Calculated properties

According to hybrid DFT (HSE06), Cu2AlSe3 (Cc) has a mean atomic volume of 21.5 Å³/atom.